Calculated properties

| Crystal | Symmetry | Case | Theory | Remark | Change in the work of rigid separation from the pure host value, per manganese atom [eV] | Ideal cleavage strength (rigid separation, estimated at the opening where the r2SCAN stress peaks) [GPa] | Relative shift of the maximum traction from the pure-crystal value, estimated at the opening of maximum traction in r2SCAN [%] |
|---|---|---|---|---|---|---|---|
| Cu | Fm-3m | cleavage through a sheet of Mn on Cu sites in the (111) plane, 18.09 Mn per nm² or 1 per primitive cell of the plane, neutral cell, cut between atomic planes 2.06 Å apart | RPBE on rescaled r²SCAN geometries | not checked against measurements | 0.22 | 20.7 | 19.3 |